Crystal & Symmetry & Case & Functional & Result \\
\hline
skutterudite IrP3 & - & N substitutional on P & r2SCAN with HSE06 band edges & transition level above valence band (0/-1) 0.09 eV; transition level below conduction band (0/-1) 0.64 eV; transition level above valence band (-1/-2) 0.50 eV; transition level below conduction band (-1/-2) 0.22 eV \\
Na3As & P63/mmc & interstitial Na & r2SCAN with HSE06 band edges & transition level above valence band (+1/0) 0.73 eV; transition level below conduction band (+1/0) 0.01 eV \\
chalcopyrite ZnSiAs2 & - & As self-interstitial & HSE06 & transition level above valence band (+1/0) 0.90 eV; transition level below conduction band (+1/0) 0.86 eV; transition level above valence band (0/-1) 1.11 eV; transition level below conduction band (0/-1) 0.66 eV \\
Sr2MgH6 & P-3m1 & Li on Mg's site & DD-RSH-CAM & transition level above valence band (+1/-1) 2.02 eV; transition level below conduction band (+1/-1) 2.55 eV \\